Computed values

We ran HSE06 ΔSCF on r2SCAN+rVV10 geometries on a surface Zr atom (bonded to 6 O, and to O of the adsorbate; 1.7 Å below the adsorbate-free surface's top heavy atom) beside intact adsorbed MeOH on hydroxylated (1̄11) face of monoclinic-phase ZrO₂ bearing 4.5 bridging OH groups per square nanometer (surface coverage 0.75 nm⁻²) (remark: its lab check passed, but had no case like this; its calibration, in a metal, may not carry over; a bond of the surface opens; less sure for a transition metal in a compound) and found that its Zr 3d5/2 core ionization energy (relative to the vacuum level of the surface with no adsorbate, calibrated using one experimental peak) is 186.19 eV.
We ran r2SCAN ΔSCF on r2SCAN+rVV10 geometries on a Zr atom (in C7H12NZr; bonded to H, N and 5 C, and to O of the surface) of the adsorbed product of the step O-Zr(C5H5)(NMe2)2* → O-ZrH(C5H5)(NMe2)* + MeN=CH2 (earlier: ZrCp(NMe2)3 binds at O-H and loses NMe2 as HNMe2) on (101) face of alpha-cristobalite SiO₂ carrying 4.9 hydroxyls per square nanometre as single silanols (surface coverage 0.61 nm⁻²) (remark: its lab check passed, but had no case like this; its calibration, in a metal, may not carry over; the product may have lower forms; less sure for a transition metal in a compound) and found that its Zr 3d5/2 core ionization energy (relative to the vacuum level of the surface with no adsorbate, calibrated using one experimental peak) is 186.61 eV.
We ran HSE06 ΔSCF on r2SCAN+rVV10 geometries on a Zr atom (bonded to 4 Cl, and to F and O of the surface) of intact adsorbed ZrCl4 on amorphous Al2O3 with 7.2 F per nm² (coverage 0.90 per nm²) (remark: its lab check passed, but had no case like this; one small patch, and a learned potential made the glass; the surface is metastable, as it has a lower form; its calibration, in a metal, may not carry over; a bond of the surface opens; less sure for a transition metal in a compound) and found that its Zr 3d5/2 core ionization energy (relative to the vacuum level of the surface with no adsorbate, calibrated using one experimental peak) is 188.87 eV.
When a Zr atom (in C6H18N3Zr; bonded to 3 N, and to Si of the surface) of the adsorbed product of the step Si-H* + Zr(NMe2)4 → Si-Zr(NMe2)3* + HNMe2 on H-terminated Si(100)-(2×1) (one H per dimer atom) (surface coverage 0.85 nm⁻²) is calculated with r2SCAN ΔSCF on r2SCAN+rVV10 geometries (remark: its lab check passed, but had no case like this; its calibration, in a metal, may not carry over; the product may have lower forms; less sure for a transition metal in a compound), the Zr 3d5/2 core ionization energy (relative to the vacuum level of the surface with no adsorbate, calibrated using one experimental peak) is 185.10 eV.
We ran PBEsol ΔSCF on r2SCAN+rVV10 geometries on a Zr atom (in Cl3Zr; bonded to 3 Cl, and to 3 O of the surface) of the adsorbed product of the step O-H* + ZrCl4 → O-ZrCl3* + HCl on hydroxylated monoclinic HfO2(-111), with 2.3 terminal OH and 2.3 bridging OH per nm² (coverage 0.76 per nm²) (remark: its lab check passed, but had no case like this; its calibration, in a metal, may not carry over; the product may have lower forms; less sure for a transition metal in a compound) and found that its Zr 3d5/2 core ionization energy (relative to the vacuum level of the surface with no adsorbate, calibrated using one experimental peak) is 186.80 eV.
When a Zr atom (bonded to 4 N, and to Ni of the surface) of intact adsorbed Zr(NMe2)4 on bare, unpassivated (110) NiAl (surface coverage 1.08 nm⁻²) is calculated with r2SCAN ΔSCF on r2SCAN+rVV10 geometries (remark: its lab check passed, but had no case like this; its calibration, in a metal, may not carry over; less sure for a transition metal in a compound), the binding energy Eb of the zirconium 3d5/2 level with respect to the Fermi energy after calibration to one experimental line is 180.33 eV.
When a Zr atom (in C9H17N2Zr; bonded to 2 N and 5 C, and to N of the surface) of the adsorbed product of the step N-H* + ZrCp(NMe2)3 → N-Zr(C5H5)(NMe2)2* + HNMe2 on Si₃N₄(0001) (β phase, NH₂: 6.0 nm⁻², NH: 6.0 nm⁻²) (surface coverage 0.67 nm⁻²) is calculated with r2SCAN ΔSCF on r2SCAN+rVV10 geometries (remark: its lab check passed, but had no case like this; its calibration, in a metal, may not carry over; the product may have lower forms; less sure for a transition metal in a compound), the Zr 3d5/2 core ionization energy (relative to the vacuum level of the surface with no adsorbate, calibrated using one experimental peak) is 184.66 eV.